Simulation summary

Crystal	Method	Remark	Transition-state energy relative to the separately adsorbed reactants [eV]
the reaction CH3* + O* → CH2* + OH* on Ir(111)	RPBE//rev-vdW-DF2	-	1.45
NH3* + I* → NH2* + HI* on CoAl(110) (Al/Co termination)	rev-vdW-DF2	this method missed its lab check	1.97
RuF2* + H* -> RuF* + HF* on Ru (0001)	r2SCAN+rVV10//rev-vdW-DF2	the same calculation in rev-vdW-DF2 missed its lab check; a lower path, on which other bonds change too, may exist	1.31
elementary step Ta(CH3)2(ads) + H(ads) → Ta(CH3)(ads) + CH4(ads) on the Si-terminated (10-12) surface of TaSi2	RPBE//rev-vdW-DF2	-	0.67